DFT results

[r²SCAN+rVV10] BaNb₂O₆(010) on LuNiSb(110): ideal work of separation = 1.31 J/m², minimum distance across the interface d_min = 1.98 Å, interfacial dipole = -0.01 eV
[r2SCAN] crystalline Zr₃TiC₄ on an a-ZrO₂ substrate, with 7 interfacial O atoms per nm² (remark: a learned potential made the glass; this method failed its lab check): eWF = 3.646 eV
[r2SCAN] ZnS(001)/ZrPt₃ interface: interface energy E_int = 1.12 J/m²
[r²SCAN+rVV10] HfO₂(011) [Pbca] on SiSe₂(100): ideal work of separation = 0.29 J/m², minimum distance across the interface d_min = 2.76 Å, interfacial dipole = 0.35 eV
[r2SCAN] crystalline TaW on amorphous Al2O3 (remark: a learned potential made the glass): metal work function after separation from the dielectric = 4.791 eV, unrelaxed W_ad = 2.854 J/m²
[r²SCAN with HSE06 band edges] c-BN(001)/ErH₂ interface (remark: this method failed its lab check; 4f levels left out): n-type SBH = 1.78 eV, p-type SBH = 4.00 eV
[r²SCAN+rVV10] InSe(0001) [P6̄m2] on cubic CdS(111)A: ideal work of separation = 0.37 J/m², minimum distance across the interface d_min = 3.03 Å, interfacial dipole = -0.38 eV
[r²SCAN+rVV10] Cu(111)/B-terminated NbB₂(0001) (aluminium diboride structure) interface: ideal work of separation = 3.41 J/m², metal–substrate work of adhesion W_a (not exceeding 2σ_metal) = 3.41 J/m², wetting angle θ = 33 deg, interfacial spacing d = 1.82 Å
[r2SCAN] largely disordered HfPb on amorphous Al2O3 with 4.5 O/nm² between them (remark: a learned potential made the glass): metal work function after separation from the dielectric = 4.355 eV
[r2SCAN] Si substituting for Al or Ga at the AlAs/GaAs(001) interface, 0.78×10¹⁴ per cm²: E(solute at interface) − E(solute in bulk GaAs) = 0.06 eV, E(solute at interface) − E(solute in bulk AlAs) = -0.05 eV
[r²SCAN+rVV10] CuAlSe₂(110) on ZnGeAs₂(110): work of separation W_sep = 1.37 J/m², closest atomic contact across the interface = 2.33 Å, interfacial dipole = 0.04 eV
[r²SCAN+rVV10] CaSe(100) on SiSe₂(010): ideal work of separation = 0.36 J/m², minimum distance across the interface d_min = 3.13 Å, interfacial dipole = 0.31 eV
[r²SCAN with HSE06 band edges] Pd3Sn on In2AsP(001) (remark: this method failed its lab check): n-type SBH = 0.01 eV, p-type SBH = 0.74 eV
[r²SCAN+rVV10 with HSE06 band edges] Hf₅Si₃(101̄0)/HfSiO₄(101) interface (remark: this method failed a lab check: a barrier's change between two metals on one substrate): n-type SBH = 1.99 eV, p-type SBH = 5.30 eV
[r2SCAN] crystalline Zr3MoC4 on amorphous ZrO2 with 4.5 O/nm² between them (remark: a learned potential made the glass; this method failed its lab check): eWF = 3.461 eV
[r²SCAN with hybrid band edges] MoS₂ monolayer channel with an a-Mg₀.₆Hf₀.₄O₁.₄ dielectric (remark: a learned potential made the glass; this method failed its lab check): conduction band discontinuity ΔE_c (positive if higher in the insulator) = 3.024 eV, valence band discontinuity ΔE_v (positive if higher in the semiconductor) = 1.099 eV